According to RPBE ΔSCF on r2SCAN+rVV10 geometries, an O atom (bonded to Ru, and to Ti of the surface; one of 2 alike) of intact adsorbed RuO4 on TiN(111), with a full layer of NH in the places of the next N (coverage 1.08 per nm²) (remark: its lab check passed, but had no case like this; an idealized termination; a bond of the surface opens) has a binding energy of the O 1s photoemission line (zero at the Fermi level, calibrated using one measured line) of 529.64 eV.
According to DFT (r2SCAN), Nb replacing Ga (Nb(Ga)) in Ga₃AlP₄ (space group P4̄3m, no. 215) (ordered alloy) (remark: this charge state isn't settled) has a niobium Bader net charge at a total defect charge of -1 of 1.22 e.
According to ωB97X-D3(BJ), the formation of Mo(NH₂)₂I₄ from MoI₄ and N₂H₄ by gas-phase oxidative addition has a Hirshfeld (stockholder) charge of molybdenum in the product of 0.57 e.
According to DFT (r2SCAN), the Ga-Ga pair (Ga(As)–Ga(As)) in ZB GaAs (q = -2) has a 2-atom average QTAIM charge for the lower-valued of 2 kinds of Ga site 1.8 Å from the defect centre of -0.03 e, a Ga QTAIM charge (single atom, 1.8 Å from the defect centre, higher-valued of 2 site types there) of 0.31 e, an average Bader charge of 4 Ga atoms 3.1 Å from the defect center of 0.44 e, an average Bader charge of 2 As atoms 3.5 Å from the defect center of -0.68 e, an average Bader charge of 2 Ga atoms 4.0 Å from the defect center of 0.46 e and a QTAIM charge of a single As atom 4.5 Å away from the defect centre of -0.67 e.
At the LC-ωPBE-D3(BJ)/SMD//B3LYP-D4 level, the attack of HF(aq) that breaks the Si–N bond of Si(OH)₃-NHSiH₃ (a cluster representing silicon nitride) (no explicit water beyond the model, etchant concentration 1 mol·L⁻¹, associative mechanism) (remark: this method missed its lab check; the change with temperature is unreliable; ωB97M-V's Si-N barriers are far below those from measured etch rates) shows a base-10 logarithm of the per-bond Eyring rate in s⁻¹ at 80 °C and an etchant concentration of 1 mol L⁻¹ of 4.6.
At the rev-vdW-DF2 level, CHCHCHCHCCH adsorbed on Hf/N-terminated HfN(100) shows a Bader net charge Q_ads of -1.82 e, an adsorption-induced work function shift Δφ for a surface area of 1.03 nm² per adsorbate of 0.60 eV and a highest-frequency harmonic mode of the adsorbate of 3007 1/cm.
According to ωB97M-V/C-PCM//B3LYP-D4, the hydrolytic splitting of the Ge–Ge bond of the Ge model cluster GeH₂(OH)-GeH₃ in water with the help of H₃PO₄ (direct mechanism with no adduct intermediate, 3 additional explicit waters, etchant concentration 1 mol/L) (remark: this method missed its lab check; the change with temperature is unreliable; ωB97M-V's barriers for Ge and SiGe are far above those from measured etch rates) has a base-10 logarithm of the per-bond Eyring rate in s⁻¹ at 80 °C and an etchant concentration of 1 mol L⁻¹ of -13.0 and a base-10 logarithm of the per-bond Eyring rate in s⁻¹ at 160 °C and an etchant concentration of 1 mol L⁻¹ of -10.1.
According to optB88-vdW on rev-vdW-DF2 geometries, an ordered monolayer of the sulfonic acid C8H18O3S (R-SO3H → RSO3* + H*, R = octyl, H* on a surface anion) on bare rutile SnO2(110) (remark: not checked against measurements; sensitive to the slab's thickness; a small difference, which magnifies errors; at one density or more, not every molecule is bonded to the surface) has an incremental reaction energy per added molecule (3.11 → 4.66 nm⁻², negative if exothermic) of -2.0 eV.